Simulation summary

1. cubic Rb3Cs(110) surface [#225], d_slab = 16.0 Å: revPBE density of states within about 0.2 eV of the Fermi level 0.965 states/eV per atom